Computed values

According to RPBE, AsH$_{3}$ on Ir(111) bearing a (2×2) quarter layer of O at fcc sites (coverage 0.98 per nm², intact) has a shortest bond length between an As atom of the adsorbate and an Ir atom of the surface of 2.43 Å.